Crystal & Case & Theory & Remark & Result \\
\hline
AlN(10-10) (initially clean) + 3.2 HBr(ads) per nm² & reaction HBr(g) → HBr(surface, split or whole), cell area 0.93 nm² & rev-vdW-DF2//r2SCAN+rVV10 & not checked against measurements & cumulative average reaction energy up to this coverage, starting from zero -3.32 eV; ΔEr averaged over the coverage interval starting at 2.2 nm⁻² and ending at this coverage -3.07 eV \\
Si0.5Ge0.5(100)-(2×1), with one Cl on each dimer atom & etch step (*Ge)2GeCl2 + Cl2(g) → (*Ge)GeCl3 + *GeCl (Cl2 breaking the Ge-Ge back bond; once the site has reacted with 1 Cl2), at a site where one Ge atom starts bonded to Cl at 2.14, Cl at 2.25, Ge at 2.43, Ge at 2.53 Å, 1.22 nm² cell & r2SCAN+rVV10 & this method missed its lab check on barriers; a lower path may exist; includes the strain of a crowded layer; one random arrangement of the alloy & barrier height measured from the adsorbed state 0.45 eV; ETS relative to the separated reactants 0.29 eV; reverse barrier 2.69 eV; maximum energy climb along the reaction path, from any state to a later one 0.45 eV \\